r2SCAN ΔSCF on r2SCAN+rVV10 geometries predicts that a surface Ru atom (bonded to 6 Al and 4 Ru, and to 2 C and Co of the adsorbate; 0.2 Å above the adsorbate-free surface's top heavy atom) beside intact adsorbed Co(CO)3(NO) on RuAl(110) (clean surface) (adsorbate coverage of 1.00 per nm²) (remark: its lab check passed, but had no case like this; at best metastable, as a reacted form is lower) has a Ru 3d5/2 BE shift from the substrate signal of 0.62 eV, an initial-state term of ΔE<sub>B</sub>(Ru 3d5/2) relative to the substrate line of 0.55 eV and a final-state component of the Ru 3d5/2 CLS (referenced to the substrate line) of 0.07 eV.